First-principles data

With TASK on r²SCAN geometries, we obtain for 4H-SiC (P63mc) with Al on 6.25% of the C sites (3.0×10²¹ cm⁻³) (periodic array of neutral dopants, site beside 4 Si (hexagonal), at the undoped r2SCAN lattice, site symmetry 3m, no spin-orbit coupling) (remark: not checked against measurements; another form is close in energy, and other methods may prefer it) a computed mean energy of the third-lowest majority-spin impurity band in the gap (above the valence band edge) of 2.17 eV, a computed bottom of the third-lowest majority-spin impurity band in the gap (above the valence band edge) of 1.24 eV, a computed top of the third-lowest majority-spin impurity band in the gap (above the valence band edge) of 2.91 eV, a filling of the third-lowest majority-spin impurity band in the gap of 77 %, a share on Al of the third-lowest majority-spin impurity band in the gap of 24 % and a share on Al's neighbors of the third-lowest majority-spin impurity band in the gap of 38 %.